DFT results

crystal & space group & method & polycrystalline shear modulus in the Voigt-Reuss-Hill approximation [GPa] & Hill-averaged Young's modulus [GPa] & polycrystalline Poisson's ratio ν (Hill average) & aggregate compressional wave velocity VP [km/s] & S-wave velocity of the polycrystalline material [km/s] & θD from the mean sound velocity [K] \\
\hline
MoW₂ZrSi₈ & Pmmm, orthorhombic & PET-OMat-S (machine-learned potential) & 136.9 & 327.6 & 0.197 & 6.933 & 4.260 & 576.6 \\